Calculations on Sr2Li2CoO2S2 (space group I4/mmm, tetragonal) with MACE-MPA-0 (machine-learned potential) (remark: doubtful: it relaxed to a cell whose proportions differ from the given one's by over 8%; without LO-TO splitting) yield a highest optical phonon frequency at Γ of 489 1/cm.